According to PBEsol+D3, MgZnSe2 (space group I-42d) has a single-crystal elastic constant C33 of 75.22 GPa, a single-crystal elastic constant C44 of 27.89 GPa, a Poisson's ratio (Voigt–Reuss–Hill average) of 0.368, a speed of sound (longitudinal, polycrystalline) of 4.493 km s⁻¹, a shear sound speed (polycrystalline) of 2.053 km s⁻¹ and a Debye temperature from elastic constants of 239.9 K. At the DFT-HSE06 level, ZrCuIn (space group #186) shows a single-crystal elastic constant C33 of 161.2 GPa, a single-crystal elastic constant C44 of 80.90 GPa, a Poisson's ratio (Voigt–Reuss–Hill average) of 0.242, a speed of sound (longitudinal, polycrystalline) of 4.997 km s⁻¹, a shear sound speed (polycrystalline) of 2.916 km s⁻¹ and a Debye temperature from elastic constants of 360.4 K.